Simulation summary

ordered Sn₀.₅Si₀.₅C in P3m1, P3m1 chemical order, 25% hetero-pairs; PET-OMat-S (machine-learned potential); formation enthalpy: 0.42 eV atom⁻¹
Ba2TiVS6 in P-3m1, +2.25% biaxial strain in the (0001) plane; DFT (PBEsol); volume: 22.2 Å3/atom
LaLuAl2O6 in P4/mmm, at 10 GPa; DFT (r2SCAN); conduction-band effective mass: 0.50 mₑ
ordered Ta₀.₂₅Nb₀.₇₅P in P1, Cm atomic arrangement; DFT (PBEsol); volume: 15.5 Å3/atom